Computed values

single Cu adatom on Al(111) with Ru in a quarter of its top layer / r2SCAN+rVV10 (remark: the adatom is metastable, as it's lower once it enters or rearranges the surface; the adatom is partly embedded, or the surface buckles under it; the added element's arrangement is assumed) / energy change on exchange with a surface atom: -0.079 eV
lone Co ad-atom on Ag(110) / r2SCAN+rVV10 (remark: the adatom is metastable, as it's lower once it enters or rearranges the surface) / energy change on exchange with a surface atom: -0.059 eV
isolated Pt adatom on Cu(100) under 3% biaxial tensile strain / r2SCAN+rVV10 / energy change on exchange with a surface atom: -0.510 eV
lone W ad-atom on Ir(110) / PBEsol / energy change on exchange with a surface atom: -0.638 eV
lone Ge ad-atom on Rh(100) / r2SCAN+rVV10 (remark: the program warned about an electronic state) / energy change on exchange with a surface atom: 0.987 eV
a single Mo adatom on Ta(110) with Mn in a quarter of its top layer / PBEsol (remark: the clean slab's structure differs between functionals; the added element's arrangement is assumed) / energy change on exchange with a surface atom: 0.312 eV
lone Pt adatom on Pt(111) capped with one pseudomorphic Cu monolayer / r2SCAN+rVV10 (remark: the program warned about an electronic state; the added element's arrangement is assumed) / energy change on exchange with a surface atom: -0.384 eV
lone cobalt adatom on a pseudomorphic Ru monolayer film on Mo(110) / r2SCAN+rVV10 (remark: the adatom is partly embedded, or the surface buckles under it; probably depends on the cell's size; the added element's arrangement is assumed) / energy change on exchange with a surface atom: 0.536 eV